[PBEsol] CaVCrO4 (space group Imma, #74): density = 4.245 g/cm3, average nearest-neighbor distance ⟨dNN⟩ = 2.028 Å, lattice parameter along the a axis = 6.015 Å, b lattice parameter = 6.145 Å, lattice parameter c = 8.764 Å, average distance from the Ca site to its 4 nearest neighbors = 2.156 Å
[r²SCAN] InPb2NbO6 (space group P4/mmm, #123): density = 8.590 g/cm3, average nearest-neighbor distance ⟨dNN⟩ = 2.157 Å, lattice parameter along the a axis = 4.098 Å, lattice parameter c = 8.264 Å, average distance from the In site to its 6 nearest neighbors = 2.098 Å